With WC, we obtain for the (010) surface of Cd2HgSTe2 (Imm2) (4.5 Å film) an electron affinity of 3.82 eV.